Calculated properties

Formula & Symmetry & Theory & Remark & Result \\
\hline
FeRh6Pt & P-6m2 & r2SCAN & - & 3d orbital population per Fe atom (occupied states) 6.4; occupied Fe 3d band center relative to the Fermi level -3.82 eV; 4d orbital population per Rh atom (occupied states) 8.2; occupied Rh 4d band center relative to the Fermi level -3.00 eV; 5d orbital population per Pt atom (occupied states) 8.8; occupied Pt 5d band center relative to the Fermi level -4.25 eV \\
TaNiIrZn & I-4m2 & r2SCAN & - & ε2 at 3 eV excluding the intraband (Drude) term 17; ε2 at 5 eV excluding the intraband (Drude) term 12 \\
Zr2ON2 & P1 & r2SCAN & - & K/G 2.15; compressional wave velocity 7.72 km/s; transverse elastic wave velocity vt 4.14 km/s; mean sound speed 4.62 km/s; Debye temperature θD 585 K; minimum lattice thermal conductivity 1.6 W/mK \\
Y2ZrP3 & I4/mmm & r2SCAN & - & mean Y Bader volume 14.5 Å3; mean Zr Bader volume 14.6 Å3; mean P Bader volume 27.9 Å3 \\
Li8OBr3Cl3 & R-3m & r2SCAN & - & mean Li Bader volume 3.7 Å3; mean O Bader volume 20.4 Å3; mean Br Bader volume 37.3 Å3; mean Cl Bader volume 33.1 Å3 \\
VCoNi6 & Amm2 & r2SCAN & - & V magnetic moment -0.88 Bohr magnetons; Co magnetic moment 1.71 Bohr magnetons \\
CrGeSbO6 & P42nm & r2SCAN+U shifted to the HSE06 gap & - & threshold energy for direct absorption of 1 per micrometer 4.64 eV; computed optical absorption onset relative to Eg 0.88 eV; threshold energy for direct absorption of 10 per micrometer 5.45 eV; direct-transition absorption coefficient α(589 nm) 0.00 per μm; ideal PCE at 0.5 μm absorber thickness (direct transitions only) 0.0 % \\
C10H12CdN4O4 & P-1 & r2SCAN+rVV10 & - & bulk modulus K 18 GPa \\
CaNi2O4 & Cmcm & r2SCAN+U & - & computed VBM-to-CBM gap of the insulating spin channel 2.37 eV \\
Ba3Au3Ga & C2/m & r2SCAN & - & mean Ba Bader volume 29.8 Å3; mean Au Bader volume 36.0 Å3; mean Ga Bader volume 22.3 Å3 \\
TaAlB4 & Immm & r2SCAN & - & dNN(B–B) 1.71 Å; shortest Al–B distance 2.40 Å; shortest Ta–B distance 2.41 Å \\
Cu3MnSe2S2 & C2 & r2SCAN & metallic, and in good metals electrons carry most of the heat & K/G 4.55; compressional wave velocity 4.30 km/s; transverse elastic wave velocity vt 1.77 km/s; mean sound speed 2.01 km/s; Debye temperature θD 223 K; minimum lattice thermal conductivity 0.61 W/mK \\
BiAlRhO6 & P-31c & r2SCAN & - & 6s orbital population per Bi atom (occupied states) 1.2; occupied Bi 6s band center relative to the Fermi level -9.74 eV; 6p orbital population per Bi atom (occupied states) 1.1; occupied Bi 6p band center relative to the Fermi level -5.33 eV; 3p orbital population per Al atom (occupied states) 0.6; occupied Al 3p band center relative to the Fermi level -4.83 eV \\
MnSc2TeO8 & Cmmm & GW (G0W0 from r2SCAN) & - & computed band gap Eg 2.72 eV \\
elemental thallium (Tl) & Fm-3m & r2SCAN & - & 6s orbital population per Tl atom (occupied states) 1.5; occupied Tl 6s band center relative to the Fermi level -5.64 eV; 6p orbital population per Tl atom (occupied states) 1.5; occupied Tl 6p band center relative to the Fermi level -3.12 eV \\
Au5Sb & C2/m & r2SCAN & - & product of resistivity and electron mean free path along the least favourable axis 15.2 ×10⁻¹⁶ Ω m² \\